Simulation summary

Crystal; Space group; Case; Functional; Remark; Result
reaction Ru(acac)2(CO)₂* → Ru(acac)2(CO)* + CO* on Ru(0001) precovered with 13.2 Al per nm²; -; 1.59 nm² cell, acac: acetylacetonate; optB88-vdW//rev-vdW-DF2; "the same calculation in rev-vdW-DF2 missed its lab check on clean surfaces' barriers; the barrier may be far too high, as the path may not begin at the reactant's lowest pose; the surface itself rearranges; the search may have missed a lower arrangement of the layer"; transition-state energy relative to the gas-phase reactant -2.19 eV
single Pt atom adsorbed on the Co(0001) surface at a biaxial tensile strain of 3%; -; -; RPBE; not checked against measurements; adatom migration barrier for hopping in the most favourable direction 0.161 eV
alpha-quartz SiO2; P3221; Hf on Si's site next to interstitial O, in its lowest form at each charge; r2SCAN; "the supercell may bias an open shell's anisotropy; not checked against measurements"; "minimum principal component of the elastic dipole tensor, charge state -1, Fermi level at the valence band maximum (positive for expansion) 2.6 eV; middle principal elastic dipole moment at charge -1, Fermi level at VBM (sign convention: positive expands the crystal) 8.3 eV; largest principal elastic dipole component, q = -1, Fermi level referenced to and set at the VBM (positive sign for lattice dilation) 11.8 eV"
the gas-phase dissociation AlCl2(hmds) → AlCl2 + hmds; -; hmds: bis(trimethylsilyl)amido; PBE0-D3(BJ)//ωB97X-D3(BJ); not checked against measurements; ΔE_diss(0 K) 4.70 eV
β-Ga2O3; C2/m; N on O's site next to a vacancy of Ga, on the Ga site with 4 O neighbours at a mean 1.84 Å and the O site with 3 Ga neighbours at a mean 1.87 Å, net spin 1 μB at charge +1 and 2 μB at charge 0, in a metastable form at charge +1; r2SCAN; "it has rearranged away from the named sites; the same atoms are lower as another defect; one charge is never the lowest (negative U); this method missed its lab check"; "(+/0) charge transition level above the VBM 1.71 eV; (+/0) charge transition level below the CBM 1.31 eV"
a-InGaZnO₄ surface at a coverage of 6.9 OH/nm²; -; band of the O-H stretch of OH bonded to Ga and In (one mode per cell) at the reacting site before the step O-H* + Si2Cl6 → O-Si(SiCl3)Cl2* + HCl (SiCl3 = trichlorosilyl), 1.2 nm² per periodic cell; rev-vdW-DF2; "not checked against measurements; one small patch, and a learned potential made the glass"; infrared intensity per cell for polarization perpendicular to the surface 11 km/mol
Li atom dissolved interstitially in amorphous Ti₃₅Al₁₅N₅₀; -; geometry-optimized from the largest cavities, site average; r2SCAN; a learned potential made the glass; "QTAIM charge of Li at the saddle point of the hop with the smallest migration barrier 0.85 e; Bader atomic volume of Li at the saddle point of the lowest-barrier jump 3.0 Å3; magnetic moment of Li at the saddle point of the lowest-barrier hop 0 μB; closest-atom distance from Li at the transition state of the lowest-barrier diffusion hop 1.90 Å"
bare Pnma-NiSi(010) (shortest cell edge along b); -; I atom (bonded to Si of the surface) of reacted TiI4 (split into I2Ti (on Ni and Si), I (on Si) and I (on Ni)), θ = 0.89 nm⁻²; r2SCAN ΔSCF on r2SCAN+rVV10 geometries; "not checked against measurements; the thin slab distorts; the surface is metastable, as it has a lower form; other products may be lower"; "core-level I 3d5/2 binding-energy shift (relative to I bonded to Ti in gaseous titanium tetraiodide, after adding the adsorbate-free surface's work function) -2.22 eV; initial-state part of the I 3d5/2 shift (relative to I bonded to Ti in gaseous titanium tetraiodide, after adding the adsorbate-free surface's work function) -0.01 eV; final-state (screening) part of the I 3d5/2 shift (relative to I bonded to Ti in gaseous titanium tetraiodide, after adding the adsorbate-free surface's work function) -2.21 eV"